Computed values

We ran DFT-HSE06 on Cs2O7S2 (C2, no. 5) and found that its calculated minimum direct band gap is 6.88 eV. When Ge2N2O (Cmc21, no. 36) is calculated with DFT-HSE06, the calculated minimum direct band gap is 4.56 eV. We ran DFT-HSE06 on RuSbTa (F-43m, no. 216) and found that its calculated minimum direct band gap is 2.59 eV. We ran DFT-HSE06 on ClInSeSn (Pmn21, no. 31) and found that its calculated minimum direct band gap is 1.20 eV. When Au3NaSe2 (P-3m1, no. 164) is calculated with DFT-r2SCAN, the calculated minimum direct band gap is 1.41 eV. We ran DFT-HSE06 on BrINbO (C2, no. 5) and found that its calculated minimum direct band gap is 1.87 eV. When H20Si17O7F14 (P1) is calculated with DFT-HSE06, the calculated minimum direct band gap is 4.65 eV. We ran DFT-HSE06 on Se3Tl2 (C2/c, no. 15) and found that its calculated minimum direct band gap is 1.36 eV.